[HSE06@PBE] InGa3P2As2 (Cm), (010) surface, 4.0 Å film: electron affinity = 3.42 eV
[optB86b-vdW] W3Ge2Si4 (Fmm2), (100) surface, 6.9 Å film: work function = 4.52 eV
[PET-OMat-S (machine-learned potential)] Mn2GaAl (Pmmm) (remark: without LO-TO splitting): top optical phonon = 319 cm⁻¹
[GGA-PBE] (112̄0)-oriented rhombohedral Al₄C₃ surface (R3̄m, No. 166), slab thickness = 6.7 Å: electron affinity = 3.29 eV